Simulation summary

formula  case  theory  remark  result
clean NiSi(010) (Pnma setting, b the shortest axis)  surface Si atom (bonded to 4 Ni and Si, and to Cl of the adsorbate; 0.1 Å above the adsorbate-free surface's top heavy atom) beside reacted ClF3 (split into Cl (on Si) and 3 × F (on Si)), areal coverage of 0.89 per square nanometer  PBEsol ΔSCF on r2SCAN+rVV10 geometries  its lab check passed, but had no case like this; the thin slab distorts; the surface is metastable, as it has a lower form; other products may be lower  core-level Si 2p3/2 binding energy (from the Fermi level, calibrated to one measured line) 99.91 eV; core-level Si 2p3/2 binding-energy shift (relative to the substrate's own line) 0.15 eV
pristine p(2×2)-reconstructed Si(100) with buckled dimers  surface Si atom (bonded to 3 Si, and to O of the adsorbate; 0.4 Å below the adsorbate-free surface's top heavy atom) beside reacted W(CO)6 (split into C5O5W (on Si) and CO (on Si)), areal coverage of 0.85 per square nanometer  HSE06 ΔSCF on r2SCAN+rVV10 geometries  its lab check passed, but had no case like this; other products may be lower  core-level Si 2p3/2 binding energy (from the vacuum level of the adsorbate-free surface, calibrated to one measured line) 105.31 eV; core-level Si 2p3/2 binding-energy shift (relative to the substrate's own line) 1.02 eV
low-cristobalite SiO2 (101) facet terminated by single silanols at 4.9/nm²  surface Si atom (bonded to 3 O, and to O of the adsorbate; 1.4 Å below the adsorbate-free surface's top heavy atom) beside adsorbed atomic O, areal coverage of 0.61 per square nanometer  HSE06 ΔSCF on r2SCAN+rVV10 geometries  its lab check passed, but had no case like this; at best metastable, as a reacted form is lower; a bond of the surface opens  core-level Si 2p3/2 binding energy (from the vacuum level of the adsorbate-free surface, calibrated to one measured line) 108.46 eV; core-level Si 2p3/2 binding-energy shift (relative to the substrate's own line) -0.23 eV